We ran r²SCAN on H interstitial in amorphous InGaZnO₄ (cooling rate 270 K/ps) (charge +1, hydroxyl configuration, O coordinated to Zn at 1.97 Å and In at 2.13 Å, second-nearest O to H at 1.71 Å) (remark: a learned potential made the glass; this method's wavenumbers just missed their lab check) and found that its harmonic wavenumber of the O–H stretching mode is 3313 cm⁻¹, its R_O-H is 0.984 Å and its net charge on H by Bader partitioning is 0.60 e.